Formula; Case; Theory; Remark; Result
amorphous In-Ga-Zn-O (In:Ga:Zn = 1:2:1); "O atom (bonded to 2 Ga and 1 Zn; 2.67 Å from the defect) at an O vacancy (charge +2; the missing O was bonded to 2 Ga and 1 Zn; nearest metals Ga at 2.5 Å, Zn at 2.7 Å, Ga at 2.7 Å, Ga at 2.9 Å and Ga at 3.1 Å)"; HSE06 on r2SCAN geometries; "such values missed their lab check; a learned potential made the glass"; ¹⁷O NMR quadrupolar coupling parameter C_Q 6.00 MHz
amorphous Ga-Zn-O with Ga:Zn = 5:1; "O atom (bonded to 3 Ga; 3.54 Å from the defect) at interstitial H (charge -1; as a hydroxyl; nearest metals Ga at 2.3 Å, Ga at 2.4 Å, Ga at 2.4 Å, Zn at 2.7 Å and Ga at 3.1 Å)"; HSE06 on r2SCAN geometries; "such values missed their lab check; a learned potential made the glass; metals trap two of the electrons; includes a lasting rearrangement of the glass"; ¹⁷O NMR quadrupolar coupling parameter C_Q 4.73 MHz
amorphous In-Ga-Zn oxide (In:Ga:Zn = 1:3:2); "O atom (bonded to 2 Ga and 1 Zn; 2.77 Å from the defect) at interstitial H (charge +1; as a hydroxyl; nearest metals Ga at 2.4 Å, In at 2.6 Å, Ga at 2.7 Å, Zn at 2.9 Å and Ga at 3.2 Å)"; HSE06 on r2SCAN geometries; "such values missed their lab check; a learned potential made the glass; the sign means little, as η is near 1"; ¹⁷O NMR quadrupolar coupling parameter C_Q -4.66 MHz
amorphous Ga-Zn-O with Ga:Zn = 1:1; "O atom (bonded to 2 Ga and 1 Zn; 3.93 Å from the defect) at interstitial H (charge +1; as a hydroxyl; nearest metals Zn at 2.4 Å, Zn at 2.5 Å, Zn at 2.5 Å, Ga at 3.0 Å and Zn at 3.0 Å)"; HSE06 on r2SCAN geometries; "such values missed their lab check; a learned potential made the glass"; ¹⁷O NMR quadrupolar coupling parameter C_Q 5.48 MHz
amorphous Ga-Zn-O with Ga:Zn = 1:2; "O atom (bonded to 1 Ga and 2 Zn; 3.57 Å from the defect) at an O vacancy (charge +2; the missing O was bonded to 1 Ga and 2 Zn; nearest metals Ga at 1.9 Å, Zn at 2.6 Å, Zn at 3.0 Å, Ga at 3.0 Å and Zn at 3.6 Å)"; LAK on r2SCAN geometries; "such values missed their lab check; a learned potential made the glass"; ¹⁷O NMR quadrupolar coupling parameter C_Q 2.89 MHz
amorphous In-Ga-Zn oxide (In:Ga:Zn = 10:1:1); O atom (bonded to 2 In and 1 Zn at 1.90 to 2.14 Å), defect-free, quenched sample 5; HSE06 on r2SCAN geometries; "such values missed their lab check; a learned potential made the glass"; ¹⁷O NMR quadrupolar coupling parameter C_Q -6.31 MHz
low-density amorphous InGaZnO₄ (5.53 g/cm³); "O atom (bonded to 1 In, 1 Ga and 2 Zn; 3.07 Å from the defect) at an O vacancy with one H 2.2 Å away (charge -1; as H on metal; the missing O was bonded to 2 In and 1 Ga; the metals nearest to the vacant site are In at 1.4 Å, In at 1.9 Å, Ga at 2.9 Å, Zn at 3.0 Å and Ga at 3.1 Å)"; LAK on r2SCAN geometries; "such values missed their lab check; a learned potential made the glass; it may ionize in a larger cell; metals trap two of the electrons, and in HSE06 such forms are almost never as stable as charge +1"; ¹⁷O NMR quadrupolar coupling parameter C_Q -2.68 MHz
amorphous In-Zn oxide (In:Zn = 1:5); "O atom (bonded to 4 Zn; 2.70 Å from the defect) at an O vacancy holding one H (charge -1; as H on metal; the missing O was bonded to 1 In and 3 Zn; nearest metals Zn at 1.8 Å, Zn at 2.0 Å, Zn at 2.2 Å, In at 2.7 Å and Zn at 3.0 Å)"; LAK on r2SCAN geometries; "such values missed their lab check; a learned potential made the glass; it may ionize in a larger cell; metals trap two of the electrons, and in HSE06 such forms are almost never as stable as charge +1; includes a lasting rearrangement of the glass"; ¹⁷O NMR quadrupolar coupling parameter C_Q 3.67 MHz
amorphous In-Zn-O with In:Zn = 1:3; "O atom (bonded to 2 In and 2 Zn; 3.82 Å from the defect) at an O vacancy (charge +2; the missing O was bonded to 1 In and 3 Zn; nearest metals Zn at 2.3 Å, In at 2.3 Å, Zn at 2.6 Å, Zn at 2.7 Å and Zn at 2.7 Å)"; r²SCAN; "such values missed their lab check; a learned potential made the glass; the sign means little, as η is near 1"; "¹⁷O NMR quadrupolar coupling parameter C_Q 1.30 MHz; EFG tensor asymmetry 0.92"
amorphous In-Zn-O with In:Zn = 5:1; "O atom (bonded to 4 In; 3.42 Å from the defect) at interstitial H (charge -1; as H on metal; nearest metals In at 1.8 Å, In at 2.1 Å, In at 2.8 Å, In at 3.1 Å and In at 3.2 Å)"; r²SCAN; "such values missed their lab check; a learned potential made the glass; usually not the lowest form at this charge"; "¹⁷O NMR quadrupolar coupling parameter C_Q 1.44 MHz; EFG tensor asymmetry 0.68"
amorphous In-Ga-O with In:Ga = 1:1; O atom (bonded to 3 In at 2.08 to 2.13 Å), defect-free, quenched sample 7; HSE06 on r2SCAN geometries; "such values missed their lab check; a learned potential made the glass"; ¹⁷O NMR quadrupolar coupling parameter C_Q 6.28 MHz
amorphous In-Ga-O with In:Ga = 1:5; "O atom (bonded to 3 Ga; 3.42 Å from the defect) at interstitial H (charge -1; as a hydroxyl; nearest metals In at 2.5 Å, Ga at 2.6 Å, Ga at 2.6 Å, In at 3.0 Å and Ga at 3.2 Å)"; LAK on r2SCAN geometries; "such values missed their lab check; a learned potential made the glass; metals trap two of the electrons, and in HSE06 such forms are almost never as stable as charge +1"; ¹⁷O NMR quadrupolar coupling parameter C_Q 5.12 MHz
amorphous In-Ga-Zn-O (In:Ga:Zn = 2:3:1); "O atom (bonded to 2 Ga and 1 Zn; 3.01 Å from the defect) at an O vacancy (charge 0; the missing O was bonded to 3 In; nearest metals In at 1.4 Å, In at 2.1 Å, In at 2.2 Å, Ga at 3.1 Å and Zn at 3.3 Å)"; r²SCAN; "such values missed their lab check; a learned potential made the glass"; "¹⁷O NMR quadrupolar coupling parameter C_Q 5.72 MHz; EFG tensor asymmetry 0.11"
amorphous In-Ga-Zn-O (In:Ga:Zn = 2:1:2); O atom (bonded to 2 In and 2 Zn at 1.97 to 2.18 Å), defect-free, quenched sample 7; r²SCAN; "such values missed their lab check; a learned potential made the glass"; "¹⁷O NMR quadrupolar coupling parameter C_Q -1.86 MHz; EFG tensor asymmetry 0.76"
amorphous In-Ga-Zn-O (In:Ga:Zn = 1:1:4); "O atom (neighbours Ga at 1.84 Å (which has 4 O), Ga at 1.92 Å (3 O), Zn at 1.98 Å (5 O); 2.86 Å from the defect) at an O vacancy holding one H (charge -1; as H on metal; the missing O was bonded to 1 Ga and 2 Zn; nearest metals Ga at 1.6 Å, Zn at 1.7 Å, Zn at 2.3 Å, Zn at 3.1 Å and Zn at 3.2 Å)"; HSE06 on r2SCAN geometries; "such values missed their lab check; a learned potential made the glass; metals trap two of the electrons, and in HSE06 such forms are almost never as stable as charge +1"; "¹⁷O NMR quadrupolar coupling parameter C_Q 4.86 MHz; EFG tensor asymmetry 0.75"
amorphous In-Ga-Zn-O (In:Ga:Zn = 3:2:1); O atom (bonded to 2 In and 1 Ga at 1.89 to 2.15 Å), defect-free, quenched sample 8; r²SCAN; "such values missed their lab check; a learned potential made the glass"; "¹⁷O NMR quadrupolar coupling parameter C_Q 4.39 MHz; EFG tensor asymmetry 0.32"
amorphous Ga-Zn-O with Ga:Zn = 1:5; "O atom (bonded to 1 Ga and 3 Zn; 2.76 Å from the defect) at interstitial H (charge -1; as a hydroxyl; nearest metals Zn at 2.3 Å, Zn at 2.3 Å, Ga at 2.4 Å, Zn at 2.4 Å and Zn at 2.6 Å)"; r²SCAN; "such values missed their lab check; a learned potential made the glass; it may ionize in a larger cell; metals trap two of the electrons, and in HSE06 such forms are almost never as stable as charge +1"; "¹⁷O NMR quadrupolar coupling parameter C_Q -2.15 MHz; EFG tensor asymmetry 0.74"
amorphous In-Ga-Zn-O (In:Ga:Zn = 1:4:1); "O atom (bonded to 2 Ga and 1 Zn; 2.88 Å from the defect) at interstitial H (charge -1; as H on metal; nearest metals Ga at 1.6 Å, Zn at 2.4 Å, Ga at 2.8 Å, Zn at 2.9 Å and Ga at 3.0 Å)"; HSE06 on r2SCAN geometries; "such values missed their lab check; a learned potential made the glass; usually not the lowest form at this charge"; ¹⁷O NMR quadrupolar coupling parameter C_Q 5.40 MHz
amorphous In-Ga oxide (In:Ga = 3:1); "O atom (bonded to 3 In; 2.73 Å from the defect) at an O vacancy holding one H (charge -1; as H on metal; the missing O was bonded to 3 In and 1 Ga; nearest metals Ga at 1.7 Å, In at 1.9 Å, In at 2.4 Å, In at 2.5 Å and In at 3.6 Å)"; LAK on r2SCAN geometries; "such values missed their lab check; a learned potential made the glass; it may ionize in a larger cell; metals trap two of the electrons, and in HSE06 such forms are almost never as stable as charge +1"; ¹⁷O NMR quadrupolar coupling parameter C_Q 3.67 MHz
amorphous In-Ga-O with In:Ga = 1:2; O atom (bonded to 3 Ga at 1.82 to 2.04 Å), defect-free, quenched sample 3; r²SCAN; "such values missed their lab check; a learned potential made the glass"; "¹⁷O NMR quadrupolar coupling parameter C_Q 5.24 MHz; EFG tensor asymmetry 0.59"
amorphous In-Zn-O with In:Zn = 1:2; "O atom (neighbours In at 2.05 Å (which has 5 O), Zn at 2.07 Å (5 O), In at 2.07 Å (6 O), Zn at 2.31 Å (4 O); 2.65 Å from the defect) at interstitial H (charge -1; as H on metal; nearest metals Zn at 1.7 Å, Zn at 1.8 Å, In at 2.9 Å, Zn at 3.0 Å and Zn at 3.2 Å)"; LAK on r2SCAN geometries; "such values missed their lab check; a learned potential made the glass; usually not the lowest form at this charge"; "¹⁷O NMR quadrupolar coupling parameter C_Q -2.22 MHz; EFG tensor asymmetry 0.83"
amorphous In-Ga-Zn-O (In:Ga:Zn = 1:3:6); "O atom (neighbours Zn at 1.88 Å (which has 3 O), Ga at 1.94 Å (4 O), Zn at 2.04 Å (4 O), Zn at 2.22 Å (4 O); 2.75 Å from the defect) at an O vacancy (charge +2; the missing O was bonded to 4 Zn; nearest metals Zn at 2.1 Å, Zn at 2.6 Å, Zn at 2.8 Å, Zn at 2.9 Å and Ga at 3.5 Å)"; LAK on r2SCAN geometries; "such values missed their lab check; a learned potential made the glass"; "¹⁷O NMR quadrupolar coupling parameter C_Q 1.82 MHz; EFG tensor asymmetry 0.81"
amorphous In-Ga-Zn-O (In:Ga:Zn = 5:1:6); O atom (bonded to 1 In, 1 Ga and 2 Zn at 1.87 to 2.15 Å), defect-free, quenched sample 5; r²SCAN; "such values missed their lab check; a learned potential made the glass"; "¹⁷O NMR quadrupolar coupling parameter C_Q 1.69 MHz; EFG tensor asymmetry 0.79"
amorphous Ga-Zn-O with Ga:Zn = 2:1; O atom (bonded to 2 Ga and 1 Zn at 1.87 to 2.00 Å), defect-free, quenched sample 8; r²SCAN; "such values missed their lab check; a learned potential made the glass"; "¹⁷O NMR quadrupolar coupling parameter C_Q 2.73 MHz; EFG tensor asymmetry 0.63"